At the r2SCAN meta-GGA level, Ag<sub>2</sub>Pb (space group Fm-3m, #225) shows a formation energy of 0.29 eV/atom.
According to MACE-MPA-0+D3(BJ) (machine-learned potential), Ga<sub>6</sub>AsN<sub>5</sub> (space group P31m, #157) (-1.2% isotropic strain within the (0001) plane) has an energy relative to the unstrained cell of 3.050 meV/atom and a mean in-plane stress, positive in tension of -3.214 GPa.